r²SCAN+rVV10 predicts that C18H14N4S3 [C2/c, #15] has an electron density-of-states effective mass of 8.3 m_e, an effective conduction band density of states (300 K) of 6e+20 cm⁻³, a spacing of the two lowest CBs of 0.00 eV, a mh* of 2.8 m_e, a density-of-states mass md* for holes of 4.9 m_e and an effective density of states for holes at room temperature of 2.7e+20 cm⁻³.

r²SCAN+rVV10 predicts that C24H38N2O4 [P-1] has an electron density-of-states effective mass of 12 m_e, an effective conduction band density of states (300 K) of 9.9e+20 cm⁻³, a spacing of the two lowest CBs of 0.56 eV, a mh* of 13 m_e, a density-of-states mass md* for holes of 11 m_e and an effective density of states for holes at room temperature of 9.1e+20 cm⁻³.

r²SCAN+rVV10 gives AuBaScTe3 [Pnma, #62] an electron density-of-states effective mass of 1.4 m_e, an effective conduction band density of states (300 K) of 4e+19 cm⁻³, a spacing of the two lowest CBs of 0.00 eV, a mh* of 0.39 m_e, a density-of-states mass md* for holes of 0.48 m_e and an effective density of states for holes at room temperature of 8.3e+18 cm⁻³.

r²SCAN+rVV10 predicts that Br2CsH [I4/mcm, #140] has an electron density-of-states effective mass of 0.39 m_e, an effective conduction band density of states (300 K) of 6e+18 cm⁻³, a spacing of the two lowest CBs of 0.60 eV, a mh* of 1.7 m_e, a density-of-states mass md* for holes of 6.1 m_e and an effective density of states for holes at room temperature of 3.7e+20 cm⁻³.

r²SCAN+rVV10 predicts that P6Sn2Sr5 [Pbam, #55] has an electron density-of-states effective mass of 0.19 m_e, an effective conduction band density of states (300 K) of 2e+18 cm⁻³, a spacing of the two lowest CBs of 0.44 eV, a mh* of 0.63 m_e, a density-of-states mass md* for holes of 2.5 m_e and an effective density of states for holes at room temperature of 1e+20 cm⁻³.

r²SCAN+rVV10 predicts that CsYTiSe4 [P21/m] has an electron density-of-states effective mass of 3.0 m_e, an effective conduction band density of states (300 K) of 1.3e+20 cm⁻³, a spacing of the two lowest CBs of 0.07 eV, a mh* of 1.2 m_e, a density-of-states mass md* for holes of 2.7 m_e and an effective density of states for holes at room temperature of 1.1e+20 cm⁻³.

r²SCAN+rVV10 gives FeHo7I12 [R-3, #148] an electron density-of-states effective mass of 3.6 m_e, an effective conduction band density of states (300 K) of 1.7e+20 cm⁻³, an E(next same-spin CB) − E(lowest CB) of 0.06 eV, an exchange splitting between the conduction band minima of the two spin channels of 0.05 eV, a mh* of 1.8 m_e and a density-of-states mass md* for holes of 2.3 m_e.

r²SCAN+rVV10 predicts that Br2Eu2Se [P-3m1, #164] has an electron density-of-states effective mass of 0.75 m_e, an effective conduction band density of states (300 K) of 1.6e+19 cm⁻³, an E(next same-spin CB) − E(lowest CB) of 1.89 eV, an exchange splitting between the conduction band minima of the two spin channels of 0.50 eV, a mh* of 7.6 m_e and a density-of-states mass md* for holes of 7.7 m_e.